Computed values

Calculations on KAlRu2O6 (Imm2) (+1% biaxial strain in the (001) plane, other dimensions held) with r2SCAN meta-GGA yield a mean nearest-neighbour (NN) spacing of 1.921 Å, a smallest first-neighbour distance of potassium of 2.313 Å and a longest K–X distance (X = first-shell neighbor) of 2.575 Å.

With GGA-PBEsol, we obtain for a 2D form of SnSe (+2% biaxial strain in its plane) a mean nearest-neighbour (NN) spacing of 2.680 Å, a distance between the outermost atomic planes of 2.690 Å and a smallest first-neighbour distance of tin of 2.680 Å.

Calculations on Cs4BiTaCl12 (R-3m) (+1% biaxial strain in the (0001) plane, other dimensions held) with GGA-PBE yield a mean nearest-neighbour (NN) spacing of 2.772 Å, a smallest first-neighbour distance of tantalum of 2.375 Å and a longest Ta–X distance (X = first-shell neighbor) of 2.375 Å.

With GGA-PBEsol, we obtain for TiPtPd2Si4 (Pm) (on the lattice of TiPtNi2Si4) a mean nearest-neighbour (NN) spacing of 2.374 Å and an average distance from the Pd site to its 6 nearest neighbors of 2.397 Å.

With GGA-PBEsol, we obtain for CoPdSi2 (Pmm2) (on the lattice of CoNiSi2) a mean nearest-neighbour (NN) spacing of 2.263 Å and an average distance from the Pd site to its 6 nearest neighbors of 2.375 Å.

Calculations on a 2D form of MoTe2 (+4.5% uniaxial strain in its plane, at right angles to a shortest lattice vector, other dimensions held) with DFT-LDA yield a mean nearest-neighbour (NN) spacing of 2.694 Å, a distance between the outermost atomic planes of 3.529 Å, a smallest first-neighbour distance of molybdenum of 2.694 Å and a longest Mo–X distance (X = first-shell neighbor) of 2.721 Å.

Calculations on AlGa2P3O12 (C2) (+3% uniaxial strain along [010], other dimensions held) with GGA-PBE yield a mean nearest-neighbour (NN) spacing of 1.589 Å, a smallest first-neighbour distance of phosphorus of 1.538 Å and a longest P–X distance (X = first-shell neighbor) of 1.549 Å.

Calculations on a 2D form of ordered W0.5Mo0.5Se2 (+2.4% uniaxial strain along a shortest lattice vector, other dimensions held) with GGA-PBEsol yield a mean nearest-neighbour (NN) spacing of 2.518 Å, a distance between the outermost atomic planes of 3.310 Å, a smallest first-neighbour distance of tungsten of 2.516 Å and a longest W–X distance (X = first-shell neighbor) of 2.536 Å.